## YCu3Rh4O12 (Im-3)
r2SCAN+U results
field gradient Vzz (Y): 0.00 ×10²¹ V/m²
field gradient Vzz (Cu): -6.29 ×10²¹ V/m²
field gradient's asymmetry (Cu): 0.57
quadrupole coupling size (Cu): 33.4 MHz
highest NQR line (Cu): 17.6 MHz
field gradient Vzz (Rh): 8.13 ×10²¹ V/m²